Computed values

1. Sc2Hf2O5Se2 in I4/mmm: DFT-r2SCAN ρ 6.447 g/cm^3, average nearest-neighbour interatomic distance 2.229 angstrom, cell length a 3.845 angstrom, unit cell dimension c 23.86 angstrom, mean distance between the scandium site and the 4 closest atoms 2.399 angstrom
2. In5N2P2Sb in R3m: DFT-r2SCAN ρ 5.686 g/cm^3, average nearest-neighbour interatomic distance 2.356 angstrom, cell length a 3.967 angstrom, unit cell dimension c 50.52 angstrom, d_avg (In site to first-shell neighbours) 2.384 angstrom